Calculated properties

WSSe [#62] was studied in rev-vdW-DF2, where its hole effective mass (harmonic mean over directions) equals 0.772 m₀.
CsBiSSe [#160] was studied in HSE06 (remark: doubtful), where its hole effective mass (harmonic mean over directions) equals 0.744 m₀.
A-site-ordered perovskite YMn3Al4O12 was studied in r2SCAN+rVV10 (remark: not the ground state), where its hole effective mass (harmonic mean over directions) equals 3.163 m₀ and its highest spin moment of any atom equals 3.469 μ_B.
Within LDA, Ba2Sr2SnS5 [#8] (remark: doubtful) is found to have a hole effective mass (harmonic mean over directions) of 0.415 m₀.
BeCd3SeTe3 [#8] was studied in HISS, where its hole effective mass (harmonic mean over directions) equals 0.344 m₀, its isotropic shear modulus μ (Hill approximation) equals 19.20 GPa, its Young's modulus E in the Hill approximation equals 50.82 GPa, its frequency of the highest optical mode at Γ in the computed cell equals 429.8 1/cm, its Voigt-Reuss-Hill Poisson ratio ν_VRH equals 0.324 and its v_L (polycrystal) equals 3.614 km/s.
Cs2LiFeCl6 [#225] was studied in r2SCAN (remark: not the ground state; doubtful), where its hole effective mass (harmonic mean over directions) equals 1.224 m₀.
Hf2PtSe4TeS [#8] was studied in rev-vdW-DF2 (remark: doubtful: the gap is so narrow that the bands may be inverted), where its hole effective mass (harmonic mean over directions) equals 0.209 m₀.
Cs3K3H4F2 [#5] was studied in SCAN+rVV10 (remark: doubtful), where its hole effective mass (harmonic mean over directions) equals 1.312 m₀.
Within LDA, Cd6S2Se3Te [#157] is found to have a hole effective mass (harmonic mean over directions) of 0.202 m₀.
Within PBEsol, ordered CdS0.5Te0.5 [#122] is found to have a hole effective mass (harmonic mean over directions) of 0.192 m₀, an isotropic shear modulus μ (Hill approximation) of 15.55 GPa, a Young's modulus E in the Hill approximation of 42.32 GPa, a c11 of 62.63 GPa, a c12 of 44.09 GPa and a c13 of 44.66 GPa.
Within PBEsol, Cs2CdGeTe4 [#121] is found to have a hole effective mass (harmonic mean over directions) of 0.465 m₀, an isotropic shear modulus μ (Hill approximation) of 7.42 GPa, a Young's modulus E in the Hill approximation of 19.44 GPa, a c11 of 28.38 GPa and a c12 of 10.75 GPa.
GaAl3BAs5 [R3m] was studied in MS-PBEl, where its hole effective mass (harmonic mean over directions) equals 0.200 m₀.
RbK2I3 [#164] was studied in r2SCAN+rVV10+SOC, where its hole effective mass (harmonic mean over directions) equals 1.040 m₀.
NaSbSeS [#10] was studied in optB88-vdW (remark: doubtful), where its hole effective mass (harmonic mean over directions) equals 0.880 m₀.
Within HSE06, SrMg5S6 [#12] is found to have a hole effective mass (harmonic mean over directions) of 0.513 m₀.
MgCd3Zn2S6 [#157] was studied in r2SCAN+D4, where its hole effective mass (harmonic mean over directions) equals 0.530 m₀.
Rb2TlBr3 [#71] was studied in PBEsol, where its hole effective mass (harmonic mean over directions) equals 0.996 m₀, its isotropic shear modulus μ (Hill approximation) equals 7.10 GPa, its Young's modulus E in the Hill approximation equals 18.57 GPa, its Voigt-Reuss-Hill Poisson ratio ν_VRH equals 0.308 and its v_L (polycrystal) equals 2.402 km/s.
Mg2Cu4SiGeS6Se2 [#8] was studied in TASK, where its hole effective mass (harmonic mean over directions) equals 0.772 m₀.
Within optB86b-vdW, CdSnAt4 [#11] is found to have a hole effective mass (harmonic mean over directions) of 0.659 m₀.
Within PBEsol, RbGeF2Cl [#11] (remark: doubtful) is found to have a hole effective mass (harmonic mean over directions) of 0.835 m₀.
Cs2KMoBr3Cl3 [#42] was studied in HSE06 (remark: doubtful), where its hole effective mass (harmonic mean over directions) equals 3.095 m₀.
Within PBEsol, Hf4IrRh3As4 [#215] (remark: doubtful: the gap is so narrow that the bands may be inverted) is found to have a hole effective mass (harmonic mean over directions) of 0.197 m₀.
Sr2SiGeH12 [#166] was studied in PBEsol (remark: doubtful), where its hole effective mass (harmonic mean over directions) equals 0.626 m₀.
Within PBEsol, Na3TaS4 [#121] is found to have a hole effective mass (harmonic mean over directions) of 3.447 m₀, an isotropic shear modulus μ (Hill approximation) of 5.75 GPa, a Young's modulus E in the Hill approximation of 15.97 GPa, a c11 of 32.06 GPa and a c12 of 20.06 GPa.
TlAlPo2 [#140] was studied in r2SCAN, where its hole effective mass (harmonic mean over directions) equals 0.499 m₀.
Within PBEsol, Cu2HfSeS2 [P21/m] is found to have a hole effective mass (harmonic mean over directions) of 0.425 m₀, a median of the energy distribution of optical transitions of 3.383 eV and a ΔE_mix vs. P21/m Cu2HfS3 and P21/m Cu2HfSe3 of 9.538 meV/atom.
Within PBEsol, Ca3Y3P3TeS2 [#8] is found to have a hole effective mass (harmonic mean over directions) of 0.501 m₀, an isotropic shear modulus μ (Hill approximation) of 44.77 GPa, a Young's modulus E in the Hill approximation of 109.5 GPa, a frequency of the highest optical mode at Γ in the computed cell of 314.1 1/cm, a ΔE_mix vs. R3m CaYPTe and R3m CaYPS of 23.73 meV/atom and a Voigt-Reuss-Hill Poisson ratio ν_VRH of 0.223.
Rb2CdF2Cl2 [#139] was studied in r2SCAN, where its hole effective mass (harmonic mean over directions) equals 4.051 m₀.
Cs2SiH6 [#164] was studied in PBEsol, where its hole effective mass (harmonic mean over directions) equals 1.188 m₀, its isotropic shear modulus μ (Hill approximation) equals 11.06 GPa, its Young's modulus E in the Hill approximation equals 27.21 GPa, its c11 equals 45.93 GPa and its c12 equals 13.11 GPa.
Within rev-vdW-DF2, Sn2Ge3SeTe4 [R3m] is found to have a hole effective mass (harmonic mean over directions) of 0.379 m₀.
SnPb5SeTe2S3 [#6] was studied in r2SCAN, where its hole effective mass (harmonic mean over directions) equals 0.164 m₀ and its ΔE_mix vs. Pm SnPb5SeTe5 and Pm SnPb5SeS5 equals 41.10 meV/atom.
Within LAK, SnGeSi5C [I-4] is found to have a hole effective mass (harmonic mean over directions) of 0.680 m₀.